Computed values

formula & space group & method & result \\
\hline
Hg2Nb2O6Se & C2 & r2SCAN, on the structure from r2SCAN & electronic permittivity in r2SCAN 6.39 \\
K1 Li2 N2 Ni2 & Cmmm, no. 65 & r2SCAN+rVV10, for the best-conducting or the mean polarisation & photon energy at which transitions between bands give an ε2 of 1 for the best-conducting or the mean polarisation 1.17 eV; energy of the lowest plasmon for the best-conducting or the mean polarisation 4.20 eV \\
F1 H3 Li4 & P-6m2, no. 187 & DFT (PBEsol) & formation energy -1.03 eV per atom \\
As2 Cu2 Li1 Y1 & P-3m1, no. 164 & r2SCAN meta-GGA & highest vibration at Γ, without the longitudinal shift 344 cm⁻¹; lowest optical vibration 70 cm⁻¹; frequency of Y in step with its own copies 135 cm⁻¹ \\